Simulation summary

Within r2SCAN, the Co_{Fe}^0 defect in Zr4FeCo [I422, #97] (24-atom cell) is found to have a density of electronic states g(E) within roughly 0.4 eV on either side of the Fermi level of 0.948 states/eV per atom.

Cd substituting for In (site 1 of 3) in In3GaP2Sb2 [Pm] (1 in 12) was studied in TM, where its density of electronic states g(E) within roughly 0.4 eV on either side of the Fermi level equals 0.137 states/eV per atom.

Within r2SCAN, the (10-10) surface plane of Mg3Y3Au2Cu [P-62m, #189] (19.6 Å film) is found to have a ⟨d_NN⟩ of 2.847 Å, an extent of the slab's atomic coordinates along the surface normal of 18.16 Å and a shortest interatomic contact of 2.677 Å.

Within PBEsol, the (100) surface plane of HfGa2 [Cmmm, #65] (7.9 Å film) is found to have an E_surf of 1.74 J m⁻².

Within r2SCAN, the (111) surface plane of Mn2Rh6B [Fm-3m, #225] (17.9 Å film) is found to have a total magnetic moment per atom of 1.00 μ_B/atom.

Within r2SCAN+rVV10, Mg2MnI3Br3 [P1, #1] is found to have a bulk modulus of 19 GPa.

Within PBEsol, Sc2InAlN4 [Pmm2, #25] is found to have a ΔH_f of -1.23 eV/atom.

The Rh_{Ga}^0 defect (next to 4 Fe and 8 Rh) in FeRh4AuGa2 [P4/mmm, #123] (32-atom cell) was studied in r2SCAN-L (remark: doubtful), where its total spin moment per cell equals 17.99 μ_B.

Within PET-OMAD-S (machine-learned potential), Ti3Rh4Au [R-3m, #166] (remark: without LO-TO splitting) is found to have a highest Γ-point phonon frequency of 297 cm-1.

The (11-20) surface plane of LaYAsSb [R3m, #160] (6.5 Å film) was studied in HSE06, where its calculated energy gap equals 0.22 eV.

The (110) surface plane of YTaN2O [Pnma, #62] (9.2 Å film) was studied in TM (remark: doubtful: it includes the strain energy of another functional's geometry), where its E_surf equals 2.08 J m⁻².

The Ta_{W}^0 defect in Ta3W2N5 [P-6m2, #187] (40-atom cell) was studied in r2SCAN, where its density of electronic states g(E) within roughly 0.4 eV on either side of the Fermi level equals 0.324 states/eV per atom.